Calculated properties

monoclinic AlGa₂InP₂As₂ (space group Cm, #8); GFN1-xTB (tight binding); V/N: 23.2 A^3/atom
Co3RuAl2 (space group P4mm); HSE06 (remark: doubtful); V/N: 12.6 A^3/atom
monoclinic ZrHfCa₂N₄ (space group P2/m, #10); PET-OMat-S (machine-learned potential); V/N: 13.3 A^3/atom
Mo6PtGa (space group Pm-3); PET-OMat-S (machine-learned potential); V/N: 15.5 A^3/atom